- Ba3MoO6 (space group C2/m), +2% biaxial strain in the (010) plane: DFT (PBEsol) volume 17 Å³/atom